We ran WC on orthorhombic VRu2 (#71) (+1.6% biaxial strain in the (100) plane) and found that its mean density of states in a window of roughly ±0.2 eV centred on EF is 1.427 states/eV per atom and its avg. Fermi velocity vF is 3.168 10⁵ m/s.

We ran revTPSS on rhombohedral Zr3N2 (#166) and found that its mean density of states in a window of roughly ±0.2 eV centred on EF is 0.514 states/eV per atom.

We ran HSE06 on stannite Cu2ZnSiTe4 (I-42m) (+1.5% uniaxial strain along [110]) and found that its calculated Eg^dir is 1.074 eV, its E(ε) − E(0) is 1.219 meV atom⁻¹ and its stress along the uniaxial loading direction (positive for tension) is 1.258 GPa. As measured, unstrained Cu2ZnSiTe4 (tetragonal, I-42m) has a band gap of 1.47 eV.

We ran PBEsol on GaAl3Sb4 (I-42m) (remark: without LO-TO splitting) and found that its ω_max(Γ) is 327 cm^-1.